Within HSE06-D3(BJ)//r²SCAN+rVV10, the reaction O-H* + Mo(NtBu)2(NMe2)2 → O-Mo(NtBu)2(NMe2)* + HNMe2 (Mo(NtBu)2(NMe2)2 = bis(tert-butylimido)bis(dimethylamido)molybdenum) at a full inhibitor layer of butylphosphonic acid (bound by BuPO3H2 + OH* → PC4H10O3* + H2O; 3.4 per nm²), less one molecule per cell, on a-SiO₂ (4.1 OH/nm²) (1.45 nm² supercell) (remark: not checked against measurements; a lower path may exist; one patch of a glass that a learned potential made; the slab has a lower form) is found to have a ΔE‡ relative to the separated reactants of -0.12 eV and a reaction barrier from the adsorbed state of 0.96 eV.